{"compound": "α-quartz SiO2(0001) with 9.7 F per nm²", "system": "etch step (*O)2SiF2 + HF(g) + H2O(g) → (*O)SiF3 + *OH + H2O(g) (HF breaking the Si-O back bond, with H2O as the proton's relay), 1.44 nm² cell", "method": "RPBE//r2SCAN+rVV10", "remark": "not checked against measurements", "co-adsorption energy of both molecules before reaction (negative if bound) [eV]": -0.24, "reaction energy (from the separated reactants to the separated products, at the best site found) [eV]": -0.09, "reaction energy (from the separated reactants to the adsorbed products, before desorption) [eV]": 0.12}
{"compound": "β-Si₃N₄(0001) with a mixed termination of 6.0 NH₂ nm⁻² and 6.0 NH nm⁻²", "system": "etch step (*N)2(*NH)SiH + HF(g) + H2O(g) → (*N)2(*NH)SiF + H2(g) + H2O(g) (HF replacing H, with H2O as the proton's relay), A_cell = 1.50 nm²", "method": "HSE06-D3(BJ)//r2SCAN+rVV10 with a CCSD(T) cluster correction", "remark": "not checked against measurements", "co-adsorption energy of both molecules before reaction (negative if bound) [eV]": -1.30}